We ran r2SCAN meta-GGA on MgAu4Al3 in I4/mmm and found that its mean net atomic charge of Mg from Bader analysis is 1.65 e, its mean net atomic charge of Au from Bader analysis is -1.73 e and its mean net atomic charge of Al from Bader analysis is 1.76 e. When CaO in Pm-3m is calculated with r2SCAN meta-GGA, the mean net atomic charge of Ca from Bader analysis is 1.51 e and the mean net atomic charge of O from Bader analysis is -1.51 e. We ran r2SCAN meta-GGA on BaCu2S2 in I4/mmm and found that its mean net atomic charge of Ba from Bader analysis is 1.42 e, its mean net atomic charge of Cu from Bader analysis is 0.45 e and its mean net atomic charge of S from Bader analysis is -1.16 e. We ran r2SCAN meta-GGA on Ca3Ni2Sn2 in Pbcm and found that its mean net atomic charge of Ca from Bader analysis is 1.33 e, its mean net atomic charge of Ni from Bader analysis is -0.80 e and its mean net atomic charge of Sn from Bader analysis is -1.20 e. We ran r2SCAN meta-GGA on TiRhIrZn in F-43m and found that its mean net atomic charge of Ti from Bader analysis is 1.59 e, its mean net atomic charge of Rh from Bader analysis is -0.73 e, its mean net atomic charge of Ir from Bader analysis is -1.27 e and its mean net atomic charge of Zn from Bader analysis is 0.41 e. When Sc5FeCu4 in P4/mmm is calculated with r2SCAN meta-GGA, the mean net atomic charge of Sc from Bader analysis is 1.46 e, the mean net atomic charge of Fe from Bader analysis is -1.44 e and the mean net atomic charge of Cu from Bader analysis is -1.47 e. We ran r2SCAN meta-GGA on Sr6ZnNb2O12 in C2/m and found that its mean net atomic charge of Sr from Bader analysis is 1.60 e, its mean net atomic charge of Zn from Bader analysis is 1.36 e, its mean net atomic charge of Nb from Bader analysis is 2.82 e and its mean net atomic charge of O from Bader analysis is -1.38 e. We ran r²SCAN+U on Ca2Fe3Sb(PO4)6 in R3 and found that its mean net atomic charge of Ca from Bader analysis is 1.69 e, its mean net atomic charge of Fe from Bader analysis is 2.09 e, its mean net atomic charge of Sb from Bader analysis is 3.25 e, its mean net atomic charge of P from Bader analysis is 3.90 e and its mean net atomic charge of O from Bader analysis is -1.51 e. When SrMgPdSi2 in I-4m2 is calculated with r2SCAN meta-GGA, the mean net atomic charge of Sr from Bader analysis is 1.35 e, the mean net atomic charge of Mg from Bader analysis is 1.56 e, the mean net atomic charge of Pd from Bader analysis is -0.94 e and the mean net atomic charge of Si from Bader analysis is -0.99 e. When Sr2Pd2Ag3 in C2/m is calculated with r2SCAN meta-GGA, the mean net atomic charge of Sr from Bader analysis is 1.34 e, the mean net atomic charge of Pd from Bader analysis is -0.92 e and the mean net atomic charge of Ag from Bader analysis is -0.28 e. When Cu2AuF8 in P-1 is calculated with r²SCAN+U+rVV10, the mean net atomic charge of Cu from Bader analysis is 1.61 e, the mean net atomic charge of Au from Bader analysis is 1.63 e and the mean net atomic charge of F from Bader analysis is -0.61 e. When Sc4IrGa12 in Im-3m is calculated with r2SCAN meta-GGA, the mean net atomic charge of Sc from Bader analysis is 1.48 e, the mean net atomic charge of Ir from Bader analysis is -1.40 e and the mean net atomic charge of Ga from Bader analysis is -0.38 e.